* WMoSe4 (Pmmn), sheet, 2 layers: optB88-vdW CBM depth below vacuum 4.05 eV
* GeSb2Se2Te2, sheet: HSE06@PBE computed widest band gap in the vicinity of the Fermi level 1.014 eV, computed HOMO-LUMO energy gap ΔE$_{HL}$ 1.014 eV
* Ge2SnSiO8 (P1): SevenNet-0 (machine-learned potential) bulk elastic modulus 24 GPa
* Sc4InN5 (C2/m): PBEsol minimum nearest-neighbour distance 2.186 Å